orthorhombic PtSi [Pnma], Cu substituting for Pt, 1 in 16 by rMS-RPBEl (remark: doubtful: it includes the strain energy of another functional's geometry) => substitution energy 1.61 eV
SnCa₂O₄ [#55], Zr atom occupying a Ca lattice site (Zr_Ca), on 1 of 8 sublattice sites by hybrid DFT (HSE06) => computed widest gap near the Fermi level 2.300 eV, computed gap between filled and empty levels 1.574 eV; vs experimental value: undoped SnCa2O4 (Pbam): band gap 5.05 eV
Al₅Fe [#11], neutral Al-site vacancy (V_Al) (site 4 of 4), periodic cell with 36 atoms by DFT (r2SCAN) => density of states within about 0.4 eV of the Fermi level 0.366 states/eV per atom
V₂TiC₂(010) [#71], 6.0 Å thick film by DFT (LDA) (remark: doubtful: it includes the strain energy of another functional's geometry) => surface energy 2.71 J/m2
IrRhPd [P-3m1], (10-10) surface, 9.4 Å film by HSE03 => work function 5.08 eV
Ge4S6SeTe [R3m] by rMGGAC => density of states within about 0.4 eV of the Fermi level 0.188 states/eV per atom
AgLaMgCa [#99], In atom occupying a Mg lattice site (In_Mg), on 1 of 8 sublattice sites by hybrid DFT (HSE06) => substitution energy -0.99 eV
BiSb₃S₆ [#11], As atom occupying a Sb lattice site (As_Sb) (site 1 of 3), 16.7% As doping by HSEsol => computed widest gap near the Fermi level 1.208 eV, computed gap between filled and empty levels 1.208 eV
ordered Cd₀.₂₅Zn₀.₇₅S₀.₅Se₀.₅(010) [#8], 9.9 Å thick film by r2SCAN+D4 => computed band gap 2.35 eV
Hf4Ir4Co2Ni2Al3Ga [Fmm2] by DFT-PBEsol => net magnetic moment 0.14 μB/atom
Zr3TiN4 [I4/mmm], Hf substituting for Zr (site 1 of 2), 16.7% Hf by PBEsol+DMFT => largest lasting moment of a d shell in the paramagnet 0.155 μB, largest instantaneous moment of a d shell 1.455 μB
PdRh₂Ti₃ [#123] by r2SCAN+rVV10 => computed band gap 0.00 eV
ZnHf₂N(112̄0) [#166], 4.8 Å thick film by DFT (r2SCAN) => surface energy 2.08 J/m2
Co₂TaP₂ [#164], Cl atom occupying a P lattice site (Cl_P), on 1 of 12 sublattice sites by DFT (r2SCAN) => substitution energy 3.45 eV
Ta₃Li₂N₅(100) [#12], 9.7 Å thick film by DFT (r2SCAN) => surface energy 1.76 J/m2
Hf2Cr3Si [P63/mmc], Zr substituting for Hf, 1 in 12 by SOGGA => density of states within about 0.4 eV of the Fermi level 0.923 states/eV per atom